With MACE-MPA-0 (machine-learned potential), we obtain for Ta3WMo2 in P4/mmm a ΔH_f of -0.2 eV/atom.
Calculations on ZrLa2BaO6 in R3 with optB86b-vdW yield a ΔH_f of -3.5 eV/atom.
With PET-MAD-S 1.6 (machine-learned potential), we obtain for MgCd4Se5 in R3m a ΔH_f of -0.9 eV/atom.
Calculations on ordered Mg0.2Zn0.8Te in I-4 with MACE-MPA-0 (machine-learned potential) yield a ΔH_f of -0.6 eV/atom.
With DFT-r2SCAN, we obtain for Hf3NbN4 in Pmm2 a ΔH_f of -1.4 eV/atom.
Calculations on NiMoTi2 in Fm-3m with LAK yield a ΔH_f of -0.2 eV/atom.
Calculations on Ta2AlLuO8 in Imm2 with DFT-HSE06 yield a ΔH_f of -3.1 eV/atom.
With r²SCAN+SOC, we obtain for CaCuZn2 in R3m a ΔH_f of -0.2 eV/atom.